Computed values

Formula, Space group, Functional, Remark, net spin moment [Bohr magnetons per atom]
CsLuCdTe3, "Cmcm, orthorhombic", HSEsol, -, 0.00
CaAg2Te2, "P-3m1, trigonal", hybrid DFT (HSE06), -, 0.00
Ti2Fe3Ir, "P63/mmc, hexagonal", DFT (r2SCAN), -, 0.89
Hf4N3, "R3m, rhombohedral", DFT-LDA, the magnetic order is undecided, 0.08